## monoclinic Ir3 Sc1 Ti2(310) surface [#12]
DFT-PBEsol results
surface energy: 1.77 J m⁻²

## rhombohedral B2 O6 Si1 Zn1(10-14) surface [#148]
DFT (r2SCAN) results
surface energy: 0.88 J m⁻²

## GaAl3Sb4 [P-43m], (311) surface
r²SCAN+rVV10 results
surface energy: 0.84 J m⁻²

## triclinic K3 O4 Sb1(010) surface [#2]
r²SCAN+rVV10 results
surface energy: 0.59 J m⁻²

## tetragonal Ag1 Au2 Se4 Ta1(110) surface [#111]
r²SCAN+rVV10 results
surface energy: 0.55 J m⁻²

## hexagonal B2 Be1 C1 Sc2(0001) surface [#187]
DFT (r2SCAN) results
surface energy: 2.16 J m⁻²

## L12 Fe3Ge(110) surface
DFT (r2SCAN) results
surface energy: 2.06 J m⁻²

## tetragonal Pt5 Si1 Zr1(001) surface [#123]
DFT (r2SCAN) results
surface energy: 1.81 J m⁻²

## monoclinic iron(II) nitrate(101) surface [#14]
r²SCAN+U+rVV10 results
surface energy: 0.45 J m⁻²

## tetragonal Bi1 Na1 Se2(201) surface [#92]
DFT (r2SCAN) results
surface energy: 0.28 J m⁻²

## monoclinic Bi1 Rh1 Sb1(11-1) surface [#14]
r²SCAN+rVV10 results
surface energy: 1.19 J m⁻²

## tetragonal Ca1 Cu2 Ga2(112) surface [#139]
DFT (r2SCAN) results
surface energy: 1.08 J m⁻²

## tetragonal Co8 Ni1(411) surface [#139]
DFT (r2SCAN) results
surface energy: 2.58 J m⁻²

## orthorhombic Gd2 O10 Rb5 Sc3(100) surface [#63]
r²SCAN+rVV10 results
surface energy: 1.02 J m⁻²

## trigonal Al3 As3 Mg1 Te1(11-20) surface [#156]
r²SCAN+rVV10 results
surface energy: 0.71 J m⁻²

## rhombohedral Ge2 In2 Se1 Te1(11-20) surface [#160]
r²SCAN+rVV10 results
surface energy: 0.78 J m⁻²

## tetragonal B1 P1 Si2(001) surface [#122]
DFT (r2SCAN) results
remark: may be polar
surface energy: 1.82 J m⁻²

## monoclinic Ge1 O36 Si1 Sr12 Ti10(102) surface [#10]
DFT (r2SCAN) results
surface energy: 1.27 J m⁻²

## triclinic Al5 Fe1 Hf2 Ir3 Os6 Ta2 Zr1(1-10) surface [#1], nonmagnetic calculation
DFT (r2SCAN) results
remark: may be polar
surface energy: 3.04 J m⁻²

## monoclinic Ag2 Cd1 S2 Se2 Sn1(110) surface [#4]
r²SCAN+rVV10 results
surface energy: 0.44 J m⁻²

## TiTa3Si2 [F222], (111) surface
DFT (r2SCAN) results
surface energy: 2.88 J m⁻²

## Ac2BiO2 [Cmce], (310) surface
DFT (r2SCAN) results
surface energy: 0.78 J m⁻²

## V6NiGe [Pm-3], (201) surface
DFT-PBEsol results
surface energy: 2.64 J m⁻²

## tetragonal Al1 Ge1 Si4 Ti3(118) surface [#141]
DFT (r2SCAN) results
surface energy: 1.68 J m⁻²

## tetragonal Au3 Cu1 Ta8(102) surface [#123]
DFT (r2SCAN) results
surface energy: 2.24 J m⁻²

## orthorhombic Ir3 O8 Ru1(001) surface [#71]
DFT (r2SCAN) results
surface energy: 1.65 J m⁻²

## monoclinic Ag5 In5 O48 S12 Tl2(001) surface [#10]
DFT (r2SCAN) results
remark: may be polar
surface energy: 0.74 J m⁻²

## NdGaO3 [Pnma], (112) surface
DFT (r2SCAN) results
surface energy: 1.34 J m⁻²

## rhombohedral Cu1 Mg2 Ni3(02-21) surface [#166], nonmagnetic calculation
DFT (r2SCAN) results
surface energy: 1.71 J m⁻²

## hexagonal Nb2 S1(11-20) surface [#194]
r²SCAN+D4 results
remark: perhaps lowered by a distortion
surface energy: 1.77 J m⁻²

## monoclinic Au1 Cl1 O12 Ti6(101) surface [#15]
DFT (r2SCAN) results
surface energy: 0.53 J m⁻²

## orthorhombic Bi1 N12 Ni11 Ti1 Zr35(010) surface [#25], nonmagnetic calculation
DFT (r2SCAN) results
surface energy: 2.02 J m⁻²